Q: What does HSE give for a Hf atom (bonded to 6 O at 2.02 to 2.81 Å; 3.1 Å from the defect's centre; 1.1 Å into the monoclinic HfO2 from the interface) at an O vacancy (charge -2; 3.4 Å into the monoclinic HfO2 from the interface) in a stack of m-HfO2(001) on a-SiO2 (remark: one small model of the interface)?
A: The Hf IAO charge (ground state) is 1.38 e.